Computed values

Within MS0, a Hf-for-Zr substitution (Hf(Zr)) (site 2 of 2) in Zr2Ta2WC5 in Cm, no. 8 (1/6 substitution) is found to have a DOS within ~0.4 eV of E_F of 0.281 states/eV per atom. A neutral Zr antisite on the Hf site (Zr(Hf)) in HfZrCr4 in F-43m, no. 216 (24-atom simulation cell) was studied in r2SCAN-L, where its DOS within ~0.4 eV of E_F equals 0.816 states/eV per atom. In2Al4N3P3 in Cm was studied in OFR2, where its DOS within ~0.4 eV of E_F equals 0.100 states/eV per atom. Within r2SCAN+rVV10, a neutral C-on-Co antisite in LaCoC in P42/mmc (24-atom cell) (remark: doubtful) is found to have a DOS within ~0.4 eV of E_F of 0.355 states/eV per atom, a spin polarization near the Fermi level of -5.38 %, a net magnetic moment of the simulation cell (spin only) of 1.471 Bohr magnetons and a largest on-site spin moment of 1.585 Bohr magnetons. Within GGA-PBEsol, Ta2V2Cr7WMo4 in I-42m, no. 121 is found to have a DOS within ~0.4 eV of E_F of 0.621 states/eV per atom and a mixing energy relative to TaVW4Mo2 and TaVCr4Mo2 in the P-4m2 structure of 11.94 meV/atom. TiNbSn4 in I4/mcm, no. 140 was studied in GGA-PBEsol, where its DOS within ~0.4 eV of E_F equals 0.683 states/eV per atom. CaRhZn in Pnma was studied in rMS-RPBEl, where its DOS within ~0.4 eV of E_F equals 0.427 states/eV per atom. Within HISS, a Pb-for-Ga substitution (Pb(Ga)) in LaRhGa in P4/nmm, no. 129 (1/8 substitution) is found to have a DOS within ~0.4 eV of E_F of 0.528 states/eV per atom.